* monoclinic HfO2, pair made of a Ba dopant on a Hf site and a F dopant on an O site, charge -1, on the O site with 3 Hf at 2.04 to 2.14 Å, atom: F with 2 Hf at 2.05 to 2.19 Å, 2 O at 2.39 to 2.56 Å and 1 Ba at 2.42 Å, part of the defect: r²SCAN ground-state Bader charge of F -0.79 e
* bare m-ZrO2(-111) surface, F atom (bonded to C, and to Zr of the surface; F-C 1.49 Å, F-surface Zr 2.51 Å) of intact adsorbed hexafluorobutadiene, coverage 0.75 per nm²: r2SCAN on r2SCAN+rVV10 geometries (remark: at best metastable, as a reacted form is lower) ground-state Bader charge of F -0.66 e, final-state Bader charge of F, including the core-hole charge 0.01 e, adsorbate's uptake of Bader electrons in response to core ionisation (overstates the charge transfer) 0.21